As4 Mg7 Mn1 in P-42m by PBE → E_f -0.22 eV/atom